DFT results

According to r²SCAN+rVV10, Sc3SeI7 (space group No. 156) has an energy of formation of -1.50 eV/atom. According to DFT (r2SCAN), TlBiF6 (space group No. 225) has a density of 4.21 g/cm³, an energy above competing phases of 254 meV/atom and a cohesive energy of 3.27 eV/atom. According to r²SCAN+U, Li5Fe2Si2O9 (space group P-1) has a calculated band gap of 1.37 eV. According to DFT (r2SCAN), Ca2Rh2Ge (space group No. 43) has a density of 5.71 g/cm³, an energy above competing phases of 13 meV/atom, a cohesive energy of 4.48 eV/atom and a states at Fermi level of 0.41 per eV per atom. At the DFT (r2SCAN) level, η-MoC shows a bulk modulus of 340 GPa. At the r²SCAN+U level, ZnMo2O2(P2O7)2 (space group No. 114) shows a density of 2.48 g/cm³ and an energy above competing phases of 57 meV/atom. According to DFT (r2SCAN), NaMn2CuAs2 (space group I41md) has a largest altermagnetic splitting of 0.49 eV, a mean altermagnetic splitting of 0.130 eV and a lead of the best altermagnetic order over the best other of 5.1 meV per magnetic atom. According to DFT (PBE), Co2Be7Si2 (space group No. 6) has a density of 4.04 g/cm³, an energy above competing phases of 39 meV/atom, a cohesive energy of 4.31 eV/atom and a states at Fermi level of 0.10 per eV per atom. According to DFT (r2SCAN), CuFe3S5 (space group No. 4) has a net moment of 0.00 μB/atom. According to r²SCAN+U, Ca3Fe2O5 (space group Imm2) has a net moment of 0.00 μB/atom. According to r²SCAN+rVV10, ordered PdTe0.5Se1.5 (space group No. 1) has an energy of formation of -0.30 eV/atom. According to DFT (r2SCAN), V2W15P3 (space group No. 38) has an energy of formation of -0.19 eV/atom. According to hybrid DFT (HSE06), Sc2O2S (space group No. 164) has a calculated band gap of 3.19 eV. According to r²SCAN+rVV10, LiSr2Mg2N3 (space group No. 194) has a density of 3.98 g/cm³, an energy above competing phases of 35 meV/atom and a cohesive energy of 3.73 eV/atom. According to DFT (r2SCAN), Ag6Al2Si2O9 (space group No. 1) has an energy of formation of -1.84 eV/atom. According to DFT (r2SCAN), La3RhAu4Zn (space group No. 38) has a volume of 23.8 Å³/atom.